(101)-oriented α-cristobalite SiO2 with a single-silanol surface concentration of 4.9 × 10¹⁴ cm⁻², O atom (in C3H9O3Si; bonded to O and C; accepting an H bond from O) of the adsorbed product of the step O-SiMe3* + O3 → O-SiMe2(OOOMe)* (earlier: SiMe3(NMe2) binds at O-H and loses NMe2 as HNMe2), surface coverage 0.61 nm⁻² by HSE06 ΔSCF on r²SCAN+rVV10 geometries (remark: its lab check passed, but had no case like this; the product may have lower forms; less sure, as electrons probably drifted into a level that the hole pulls down) => O 1s core-electron binding energy (CEBE) from the adsorbate-free substrate's vacuum level on a scale anchored to one measured line 540.27 eV, O 1s binding energy shift relative to the substrate peak 2.32 eV